Calculated properties

Compound	Space group	System	Functional	Remark	Substitution energy [eV]
cubic Al1 Ni2 V1	#225	Hg on the Al site, substitution level 1/8	HSE06	doubtful: it includes the strain energy of another functional's geometry	2.01
orthorhombic Al1 Ga5 P6	#25	Si on the P site (site 1 of 4), substitution level 1/12	r2SCAN	-	2.46
ZrMoSe3Te	P3m1	Cl substituting for Se (site 2 of 3), 1 in 12	HSE06	doubtful: it includes the strain energy of another functional's geometry	0.71
Ta4W3	R-3m	Hf substituting for Ta (next to 4 Ta and 4 W), 1 in 16	SevenNet-0 (machine-learned potential)	-	0.41
orthorhombic As1 Ga7 Sb6	#44	Te on the Sb site (site 3 of 3), substitution level 1/12	r²SCAN+rVV10+SOC	doubtful: it includes the strain energy of another functional's geometry	0.43
trigonal Al3 Ca3 Ge2 Zn1	#157	As on the Ge site, substitution level 1/6	MACE-MPA-0 (machine-learned potential)	-	-0.71
YNbN2	P63/mmc	Zr substituting for Nb, 1 in 8	r²SCAN+SOC	doubtful: it includes the strain energy of another functional's geometry	-0.83
Pt1 Te6 V2	-	Cl on the Te site (next to 1 Pt and 2 V) in a sheet, substitution level 1/18	HSE06	-	-1.19